optB86b-vdW run on orthorhombic HfMnCoPt in Pmmm, -1% biaxial strain in the (001) plane finished: calculated E_gap = 0.00 eV
DFT-PBEsol run on cubic NiIn4 in Im-3m finished: volume per atom = 22.4 Å³ per atom
WC run on auricupride (Cu3Au) finished: DOS near E_F (about ±0.2 eV) = 0.289 states/eV per atom
DFT-PBEsol run on rhombohedral Nb2Co3Cu in R-3m finished: lowest q = 0 optical phonon frequency ν_opt (minus sign if imaginary) = -93.09 cm-1
vdW-DF-cx run on orthorhombic Ga3B5N6As2 in Pmm2 finished: calculated E_gap = 0.00 eV
DFT-HSE06 run on orthorhombic ScAgHfS4 in Imma, -2% uniaxial strain along [010] finished: calculated direct gap E_g,dir = 1.653 eV, E_strain = 1.926 meV atom⁻¹, uniaxial stress (tension positive) = -1.358 GPa
PET-OMAD-S (machine-learned potential) run on orthorhombic PtNi3Si4 in Cmc21 finished: volume per atom = 12.7 Å³ per atom
DFT-r2SCAN run on hexagonal Fe6GaSn in P-6m2, on the lattice of Fe6GaGe finished: average nearest-neighbour interatomic distance = 2.480 Å, mean distance between the tin site and the 12 closest atoms = 2.618 Å